formula	space group	method	calculated band gap E_g [eV]
AlZnPt2	P4/mmm, No. 123	HSE06	0.0
ordered PbS0.2Se0.2Te0.6	R3m, No. 160	HSE06	1.0
YLiSeTe	P3m1, No. 156	r2SCAN	2.1
Ti3TaSi4	Pmm2, No. 25	vdW-DF3-opt2	0.0
InGa3Te4I4	P1	HSE06+D3(BJ)	1.6
ordered Ba0.5Sr0.5Cu2O2	I-4m2, No. 119	HSE06+D3(BJ)	2.9
BaSrBeAs2	Cmc21	HSE12s+SOC	0.2
FeNb2	P-3m1, No. 164	LDA	0.0